We ran AM05 on Mg2CdO3 (space group P-3m1) (at a pressure of 2 GPa) and found that its volume is 10.6 Å³/atom.
When ordered In0.75Ga0.25Se (space group R3m) (-1.6% uniaxial deformation along [11-20]) is calculated with r²SCAN+D3(BJ), the calculated smallest direct gap is 0.905 eV.
When NaIn3As2Te2 (space group P-4m2) is calculated with DFT-r2SCAN (remark: doubtful), the hole mass (harmonic mean over directions) is 0.272 m_e.
We ran DFT-r2SCAN on MgZn3S2Se2 (space group Fmm2) (with the lattice vectors of MgCd3S2Se2) and found that its mean distance to the nearest neighbour is 2.539 Å and its mean distance from the Zn site to its 4 nearest neighbours is 2.553 Å.
When AgZnSbO4 (space group I-4) is calculated with DFT-r2SCAN, the formation energy is -1.08 eV/atom.
When ZnAgIn2Al6 (space group Amm2) is calculated with DFT (LDA), the density of states within about 0.4 eV of the Fermi level is 0.326 states/eV per atom and the energy of mixing from ZnInAl3 and AgInAl3 in the Cm structure is -1.540 meV/atom.
We ran rVV10 on indium selenoiodide (InSeI) (space group C2/m) (remark: doubtful: it relaxed to a cell whose proportions differ from the given one's by over 8%) and found that its lowest optical phonon at the zone centre (negative if imaginary) is 25.02 cm⁻¹.
When SrGaB2O6 (space group R-3) is calculated with MACE-MPA-0 (machine-learned potential), the formation energy is -2.44 eV/atom.
We ran evGW@r²SCAN on frankdicksonite (barium fluoride) (-1.6% (110) biaxial strain) and found that its calculated band gap is 10.98 eV. Experiment gives unstrained BaF2 (cubic fluorite, Fm-3m) a band gap of 11.0 eV.
When ZrRh2 (space group P63/mmc) is calculated with DFT-r2SCAN, the volume is 16.0 Å³/atom.
When HfZr2Ni (space group P4/mmm) is calculated with DFT-HSE06, the formation energy is -0.14 eV/atom.
We ran DD-r²SCANH on Rb2AgRhF6 (space group Fm-3m) (remark: doubtful: the step to a band edge, which was taken from another method's bands, may not hold here) and found that its calculated smallest direct gap is 5.699 eV.
When ordered Sr2Sb0.75As0.25 (space group Amm2) is calculated with DFT-r2SCAN, the highest zone-centre vibration of the computed cell is 158.9 cm⁻¹ and the energy of mixing from Sr2Sb and Sr2As in the I4/mmm structure is 8.096 meV/atom.
We ran DFT-HSE06 on Sc3S2 (space group R-3m) and found that its lowest optical phonon at the zone centre (negative if imaginary) is 141.7 cm⁻¹.
We ran DFT-r2SCAN on CsMg4PAs2 (space group P4/mmm) (+2% biaxial strain in the (100) plane, other dimensions held) and found that its lowest optical phonon at the zone centre (negative if imaginary) is 32.91 cm⁻¹, its mean electronic relative permittivity is 6.126 and its long-wavelength refractive index (mean over directions) is 2.475.
We ran PBE0+SOC on stannite Cu2CdGeSe4 (space group I-42m) (-1.2% biaxial strain in the (001) plane) and found that its volume is 23.1 Å³/atom.
When MoPtSe4 (space group P-6m2) is calculated with mBEEF, the density of states within about 0.2 eV of the Fermi level is 0.508 states/eV per atom.
We ran PET-MAD-S 1.6 (machine-learned potential) on NaLiTe (space group F-43m) and found that its shear modulus (Hill average) is 10.76 GPa, its Young's modulus (Hill average) is 27.97 GPa, its elastic constant C11 is 40.31 GPa, its elastic constant C12 is 14.80 GPa, its elastic constant C44 is 9.60 GPa and its Poisson's ratio (Hill average) is 0.300.
When LiY2Ag (space group P4/mmm) is calculated with DFT-r2SCAN, the density is 4.892 g/cm³, the mean distance to the nearest neighbour is 3.160 Å, the lattice constant a is 3.685 Å, the lattice constant c is 7.315 Å and the mean distance from the Li site to its 14 nearest neighbours is 3.422 Å.
We ran DFT-r2SCAN on NiAsTe (space group Pmn21) (remark: without LO-TO splitting) and found that its highest zone-center phonon is 234 cm-1.
When 4H-silicon carbide (ε_biax = -1.5% in the (11-20) plane, all other strains zero) is calculated with GFN1-xTB (tight binding), the energy relative to the unstrained cell is 8.339 meV/atom and the mean in-plane stress, positive in tension is -8.129 GPa.
We ran DFT-PBEsol on TaInO2 (space group R-3m) and found that its volume is 14.4 Å³/atom.
We ran HISS on ScNbMoGa (space group P4mm) and found that its lowest optical phonon at the zone centre (negative if imaginary) is 108.0 cm⁻¹.
We ran DFT-HSE06 on CuAuAgIn (space group P42/mmc) (with the lattice vectors of PdAuAgIn) (remark: doubtful: a control may not isolate what it is meant to, or may not be quite as described) and found that its density of states within about 0.2 eV of the Fermi level is 0.222 states/eV per atom.
When Hf2ZrN (space group Cmmm) is calculated with DFT-PBEsol, the density of states within about 0.2 eV of the Fermi level is 0.445 states/eV per atom and the mean Fermi velocity is 3.927 10⁵ m/s.
We ran optB88-vdW on HfTiSnO6 (space group P312) (at a pressure of 4.5 GPa) and found that its calculated band gap is 2.15 eV.
When MoRh2Zn (space group Pmmm) is calculated with DFT-HSE06, the density of states within about 0.2 eV of the Fermi level is 0.460 states/eV per atom, the mean Fermi velocity is 6.656 10⁵ m/s, the shear modulus (Hill average) is 107.6 GPa, the Young's modulus (Hill average) is 280.1 GPa, the Poisson's ratio (Hill average) is 0.302 and the longitudinal speed of sound in a polycrystal is 5.896 km/s.
When LaPt2Ag2 (space group Fmmm) is calculated with AM05, the density of states within about 0.4 eV of the Fermi level is 0.395 states/eV per atom.
We ran DFT-PBEsol on Zr2AgAl (space group P4/mmm) (+0.5% uniaxial strain along [110]) and found that its volume is 18.8 Å³/atom.
We ran DFT-r2SCAN on Hf4CoAg (space group P4/mmm) and found that its volume is 19.1 Å³/atom.
When BeCaSnSiP4 (space group I-4) is calculated with HISS, the calculated smallest direct gap is 2.179 eV.
When Hg2Zn3STe4 (space group R3m) is calculated with DFT (LDA), the formation energy is -0.19 eV/atom.